Computed values

tetragonal Ag2SnZn2 [No. 127]; DFT-PBEsol; DOS within ~0.2 eV of EF: 0.280 states/eV per atom
Y5Pd4In [P4/mmm], (110) surface, 9.9 Å film; DFT-PBEsol (remark: doubtful); DOS within ~0.2 eV of EF: 0.712 states/eV per atom
Ag8Cu, (100)-oriented slab, about 9 Å thick ({731} on the underlying cubic axes), with Au for the outermost Ag; WC (remark: doubtful); DOS within ~0.2 eV of EF: 0.261 states/eV per atom
PdAg [P-6m2], (11-20) surface, 7.0 Å film; BLYP; DOS within ~0.2 eV of EF: 0.589 states/eV per atom